Computed values

At the r2SCAN meta-GGA level, SrLa23Al72 (space group P-6m2) shows a computed E_gap of 0.00 eV.
At the r2SCAN meta-GGA level, Ti5Al2C3 (space group R-3m) shows an E_surf for the lowest-energy termination of the most easily formed face in the C-rich limit of 1.63 J/m2 and a Φ (lowest-energy face, lowest-energy termination, C-rich limit) of 4.25 eV.